According to r2SCAN+rVV10, As2CaGeZn (space group P-6m2) has a mean atomic volume of 25 A^3/atom.

According to PBEsol, O8Si3Sn (space group Immm) (-3% biaxial strain in the (010) plane) has a mean atomic volume of 9 A^3/atom.

At the PET-OMAD-S (machine-learned potential) level, In2SbAs (space group P-4m2) shows a mean atomic volume of 31 A^3/atom.

According to PBEsol, Cd4Se3S (space group Pm-3m) has a mean atomic volume of 22 A^3/atom.

According to MACE-MPA-0+D3(BJ) (machine-learned potential), As7Ga7InP (space group Cm) (+3% biaxial strain in the (001) plane) has a mean atomic volume of 24 A^3/atom.

According to PET-OMat-S (machine-learned potential), MgZnSe2 (space group Pmn21) has a mean atomic volume of 25 A^3/atom.

According to optB86b-vdW, Sc2AlN3 (space group P-3m1) has a mean atomic volume of 10 A^3/atom.

According to PBE+U, LiNi2O8P2 (space group P21/c) has a mean atomic volume of 11 A^3/atom.